At the r²SCAN level, an O atom (bonded to 4 Zn; 2.69 Å from the defect) at interstitial H (charge -1; as H on metal; nearest metals Zn at 1.6 Å, Zn at 1.9 Å, Zn at 2.1 Å, Zn at 3.0 Å and Zn at 3.1 Å) in amorphous In-Zn-O with In:Zn = 1:5 (remark: such values missed their lab check; a learned potential made the glass; usually not the lowest form at this charge) shows a quadrupole coupling C_Q of ¹⁷O of 2.31 MHz and a field-gradient asymmetry η of 0.33.
According to r²SCAN on r²SCAN+rVV10 geometries, a C atom (bonded to O and 2 C) of intact adsorbed hexafluoroacetylacetone (enol) on fluorinated (001)-oriented m-HfO2 slab with 7.6 bridge-bonded F atoms per nm² (surface coverage 0.95 nm⁻²) (remark: one of several forms of this termination; the surface is metastable, as it has a lower form; at best metastable, as a reacted form is lower) has a Bader charge of C (ground state) of 0.59 e, a Bader charge of C (with the core hole, counting its charge) of -0.46 e and an adsorbate's gain of Bader electrons with the core hole (which overstates the charge transfer) of 0.21.
At the DD-RSH-CAM level, Ag on In's site in In3AlAs4 in P-43m (an ordered alloy) (remark: spin-orbit coupling matters here, and is left out; may be too deep; less sure for a partly filled d or f shell) shows a transition level above valence band (0/-1) of 0.39 eV, a transition level below conduction band (0/-1) of 0.76 eV, a transition level above valence band (-1/-2) of 0.79 eV and a transition level below conduction band (-1/-2) of 0.36 eV.
According to r²SCAN on HSE06 geometries, the complex formed by the Al vacancy and Hf on the Al site in alpha-Al2O3 (charge +2, spin 2, about C1 symmetry, nucleus: O with 4 Al at 1.87 to 1.98 Å, 4.84 Å from the atom with the most spin) (remark: the ground state is unsure; in a test radical the isotropic part was over 25% off the all-electron value) has an isotropic ¹⁷O hyperfine coupling a of -8.56 MHz and an axial ¹⁷O hyperfine coupling b (A∥ = a + 2b) of -6.25 MHz.
According to r²SCAN-D4/SMD//B3LYP-D4, the aqueous cleavage of the Si-Si bond of Si(OH)3-SiH2BH3⁻ (a cluster model of boron-doped silicon) by OH⁻ (3 further explicit waters, etchant at 1 mol/L, an alternative to the lowest path found, associative path) (remark: this method missed its lab check; continuum solvation is poor at so high a charge) has a Gibbs energy barrier at 25 °C (largest rise from the reactants or any minimum reached first) of 90.9 kJ/mol.
According to HSE, the complex formed by Te on the P site and O on the P site in zinc-blende GaP in #216 (charge +1, spin 1/2, about C1 symmetry, nucleus: Ga with 3 P at 2.36 to 2.37 Å, with the most spin) (remark: this charge is never the stable one; the isotropic part lacks core polarization) has an isotropic ⁶⁹Ga hyperfine coupling a of 1649 MHz and an axial ⁶⁹Ga hyperfine coupling b (A∥ = a + 2b) of 81.4 MHz.
At the HSE06 on r²SCAN geometries level, an O atom (bonded to 2 Ga; to 1 In and 2 Ga without the defect; 3.69 Å from the defect) at an O vacancy holding one H (charge +1; as H on metal; the missing O was bonded to 2 In and 1 Ga; nearest metals Ga at 1.9 Å, In at 2.7 Å, Ga at 3.0 Å, Ga at 3.2 Å and In at 3.2 Å) in amorphous In-Ga oxide (In:Ga = 1:2) (remark: such values missed their lab check; a learned potential made the glass) shows a quadrupole coupling C_Q of ¹⁷O of 4.33 MHz.
According to LAK on r²SCAN geometries, an In atom (bonded to 6 O; to 5 O without the defect; 2.66 Å from the defect) at interstitial H (charge -1; as a hydroxyl; nearest metals In at 2.6 Å, In at 2.7 Å, In at 2.7 Å, In at 2.8 Å and In at 2.9 Å) in amorphous oxide with a metal composition of In:Ga:Zn = 2:3:1 (remark: such values missed their lab check, which had only other elements; a learned potential made the glass; it may ionize in a larger cell; metals trap two of the electrons, and in HSE06 such forms are almost never as stable as charge +1; includes a lasting rearrangement of the glass) has a quadrupole coupling C_Q of ¹¹⁵In of 164 MHz.